Simulation summary

rev-vdW-DF2 gives IrCp(CO) adsorbed on Ir(100) (remark: an adsorbate's ring lies on the surface, and has nearly left its metal) a shortest Ir_ads–Ir_surf distance of 2.52 Å, a minimum adsorbate–surface C–Ir distance of 2.13 Å, a r<sub>max</sub>(C–C), adsorbate-internal bonds of 1.51 Å, a r<sub>max</sub>(Ir–C), adsorbate-internal bonds of 2.08 Å and a d(C–O) in the adsorbate of 1.16 Å.